Task: estimate the r2SCAN result for the (10-2) surface of Bi3Nb12VO36 [P1] (remark: may be polar).
Answer: surface formation energy 0.75 J/m^2

Q: What does r2SCAN+U give for cubic BaSrNiWO₆ [F4̄3m, cubic]?
A: The cell volume per atom is 12.8 Å^3/atom.

Task: estimate the HSE06 with spin-orbit coupling where it matters, at 300 K result for rhombohedral Ba₄Nb₂WO₁₂ [R3m, rhombohedral].
Answer: electron density-of-states effective mass (HSE06) 1.42 m_e

Q: What does HSE06 give for tetragonal Y₄PtSe₃ [I4/mmm, tetragonal]?
A: The calculated bandgap energy is 0.00 eV.

Q: What does r2SCAN give for a neutral magnesium-site vacancy (V_Mg) in orthorhombic SrMg₂Rh [Cmcm, orthorhombic] (Mg-rich growth conditions)?
A: The defect formation enthalpy ΔHf is 1.52 eV.

Q: What does r2SCAN give for orthorhombic Mn₄Fe₃Al(010) surface [Immm, orthorhombic]?
A: The work function Φ is 4.54 eV.

Task: estimate the an optimally tuned hybrid (PBE-based, with a spin-orbit correction) result for tetragonal ordered Mg₀.₂₅Cd₀.₂₅Zn₀.₅Se [I4̄2m, tetragonal].
Answer: calculated Eg^dir − Eg (optimally tuned hybrid) 0.00 eV

Q: What does r2SCAN give for monoclinic Sc₄SnO [C2/c, monoclinic]?
A: The ρ is 4.49 g cm⁻³, the decomposition energy (negative if stable) is 111 meV/atom, the cohesive energy (E_coh) is 5.00 eV/atom and the density of states at the Fermi energy is 0.38 per eV per atom.

Task: estimate the r2SCAN result for Ca2Ga2O5 [Ima2].
Answer: cell volume per atom 12.1 Å^3/atom

Q: What does HSE06 give for BaZn(CO3)F2 [P63/m]?
A: The calculated smallest valence-to-conduction band separation at the same k-point is 7.21 eV.

Task: estimate the r2SCAN+rVV10 result for orthorhombic La₃Bi₂Te(105) surface [Immm, orthorhombic].
Answer: surface formation energy 0.77 J/m^2

Q: What does PBEsol give for Ba3La8AuF32 [Cm]?
A: The cell volume per atom is 15.5 Å^3/atom.

Task: estimate the r2SCAN result for tetragonal MgGa₂SnN₄(102) surface [I4̄2m, tetragonal].
Answer: ionization energy 5.06 eV

Q: What does optB86b-vdW give for monoclinic SnGe₂Sb₃ [C2/m, monoclinic]?
A: The cell volume per atom is 29.9 Å^3/atom.

Task: estimate the r2SCAN+rVV10 result for MgZnO2 [R-3m].
Answer: cell volume per atom 9.4 Å^3/atom

Task: estimate the r2SCAN+U result for monoclinic CaBiMg₂₈Cr₂O₃₂ [C2/m, monoclinic].
Answer: cell volume per atom 9.9 Å^3/atom

Q: What does r2SCAN give for tetragonal TiV₂N [P4/nmm, tetragonal]?
A: The shear modulus μ is 94 GPa and the elastic modulus (E) is 245 GPa.

Q: What does r2SCAN+rVV10 give for tetragonal NaZn₂GaSe₄ [I4̄2m, tetragonal]?
A: The cell volume per atom is 24.3 Å^3/atom.

Q: What does r2SCAN give for orthorhombic Er₃Ag₄Sn₄ [Immm, orthorhombic]?
A: The cell volume per atom is 22.8 Å^3/atom.

Task: estimate the r2SCAN result for rhombohedral Sr₃Sb₂O₈(101̄1) surface [R3̄m, rhombohedral] (remark: perhaps lowered by a distortion).
Answer: surface formation energy 0.62 J/m^2

Q: What does HSE06 give for tetragonal Cu₂CdSiSe₄ [I4̄2m, tetragonal]?
A: The calculated smallest valence-to-conduction band separation at the same k-point is 1.52 eV and the calculated Eg^SOC is 1.44 eV.

Q: What does PBEsol give for Zr2GeTe [P63/mmc]?
A: The net magnetization is 0.00 μB per atom.

Task: estimate the r2SCAN result for a neutral N vacancy in Zr3N4 [Pnma].
Answer: vacancy-induced change in total magnetic moment 0.00 Bohr magnetons

Q: What does r2SCAN give for epsilon-Ag₃Sn(001) surface [Pmmn, orthorhombic]?
A: The Ead of H using r²SCAN is 0.17 eV, the Ead of Cl using r²SCAN is -0.75 eV and the r2SCAN-calculated ΔΔE_ads(H − Cl) is 0.92 eV.